Calculated properties

r2SCAN+D3(BJ)-ATM predicts that SrCaAl<sub>2</sub>Si<sub>2</sub>O<sub>8</sub>F<sub>2</sub> (C2, no. 5) has an electron effective mass m* of 0.46 m0.
PBEsol gives GaNbO<sub>4</sub> (P2<sub>1</sub>2<sub>1</sub>2, no. 18) an electron effective mass m* of 1.03 m0.
r2SCAN+rVV10 predicts that Sn<sub>2</sub>Cl<sub>3</sub>Br (Cmcm, no. 63) (remark: doubtful) has an electron effective mass m* of 0.62 m0.
r2SCAN gives HgCd<sub>3</sub>STe<sub>3</sub> (P3m1, no. 156) (remark: doubtful: the gap is so narrow that the bands may be inverted) an electron effective mass m* of 0.05 m0.